First-principles data

* bare In0.5Ga0.5As(110), recoil ejection of Ga from the surface, kick 25° from the outward normal at a random open azimuth to the Ga atom, which has 3 Ga-As bonds to the surface and lies 0.84 Å below the highest atom, 1.46 nm² cell at 0 K: r2SCAN molecular dynamics (remark: not checked against measurements; a weaker kick sends it skimming sideways, and might free it in the end; from the kinematics of one elastic head-on hit from behind, so not a sputtering threshold) minimum He ion energy to give the threshold recoil 33.7 eV, minimum Ne ion energy to give the threshold recoil 9.95 eV, minimum Ar ion energy to give the threshold recoil 7.48 eV, minimum Kr ion energy to give the threshold recoil 6.98 eV, minimum Xe ion energy to give the threshold recoil 7.64 eV, minimum electron energy to give the threshold recoil 186 keV
* α-Al₂O₃(0001) after fluorination, with 15.3 bridging F per nm², recoil ejection of F from the surface, PKA: outermost F, 2 F-Al bonds to the surface, polar angle 50° from the outward normal, random unblocked azimuth, 1.37 nm² cell, 0 K: r2SCAN molecular dynamics (remark: not checked against measurements; from the kinematics of one elastic head-on hit from behind, so not a sputtering threshold) minimum He ion energy to give the threshold recoil 22.9 eV, minimum Ne ion energy to give the threshold recoil 13.2 eV, minimum Ar ion energy to give the threshold recoil 15.1 eV, minimum Kr ion energy to give the threshold recoil 21.9 eV, minimum Xe ion energy to give the threshold recoil 29.8 eV, minimum electron energy to give the threshold recoil 104 keV